Calculated properties

Crystal & Symmetry & Case & Theory & Remark & [ρ(B) − ρ(0)]/ρ(0) (orbital, B ⊥ J, mean of three axes, Bλ = 100 T nm) [%] & [ρ(B) − ρ(0)]/ρ(0) (orbital, B ⊥ J, mean of three axes, Bλ = 1000 T nm) [%] & Longitudinal orbital magnetoresistance Δρ/ρ at Bℓ = 100 T nm, averaged over three axes [%] & Longitudinal orbital magnetoresistance Δρ/ρ at Bℓ = 1000 T nm, averaged over three axes [%] \\
\hline
LaCu$_2$Ge$_2$ & I4/mmm & r2SCAN structure & PBEsol + Boltzmann transport with a constant mean free path & not checked against measurements & 1.0 & 29 & 0.60 & 19 \\